Simulation summary

We ran r²SCAN+rVV10 on a surface Ir atom (bonded to 9 Ir, and to N of the adsorbate; 0.2 Å above the adsorbate-free surface's top heavy atom) beside intact adsorbed SiMe3(NMe2) on Ir(111) (clean surface) (adsorption density 0.98 nm⁻²) and found that its shortest bond length Ir-Ir is 2.73 Å, its longest bond length Ir-Ir is 2.80 Å and its bond length Ir-N (to the adsorbate) is 2.31 Å.